gaseous MnCl(CO)3, name: tricarbonylchloromanganese
functional: B2GP-PLYP-D3(BJ)//ωB97X-D3(BJ)
remark: not checked against measurements; the double hybrid and the other functionals disagree
vertical ionization energy: 10.08 eV

clean (100) surface of germanium with p(2×2) ordering of buckled dimers, Si atom (in C3H9Si; bonded to 3 C, and to Ge of the surface) of the adsorbed product of the step SiMe3(NMe2) → SiMe3* + NMe2*, surface coverage 0.78 nm⁻²
functional: PBEsol ΔSCF on r²SCAN+rVV10 geometries
remark: not checked against measurements; the product may have lower forms
Si 2p3/2 core-level shift relative to Si bonded to N and 3 C in gas-phase SiMe3(NMe2): -1.14 eV

SiO<sub>2</sub> on polar-face GaN, Ga atom (bonded to 3 N at 1.97 to 2.10 Å and 1 Ga at 2.67 Å; 1.8 Å from the defect's centre; 5.8 Å into the GaN from the interface at the Ga face (0001) of GaN) at an N vacancy (charge -1; 5.9 Å into the GaN from the interface at the N face (000-1) of GaN) in a stack
functional: HSE06
remark: one small model of the interface
IAO atomic charge of gallium in the electronic ground state: 0.55 e

the reaction CF* → C* + F* on Rh(211)
functional: harmonic transition-state theory on optB88-vdW//rev-vdW-DF2
remark: the same calculation in rev-vdW-DF2 missed its lab check on barriers
log10(k<sub>1</sub>/s⁻¹), forward step, T = 200 °C: 5.7
log10(k<sub>1</sub>/s⁻¹), forward step, T = 300 °C: 7.0
log10(k<sub>1</sub>/s⁻¹), forward step, T = 400 °C: 8.0
log10 of the reverse rate constant in s⁻¹ at 300 °C, per site at unit coverages: 1.5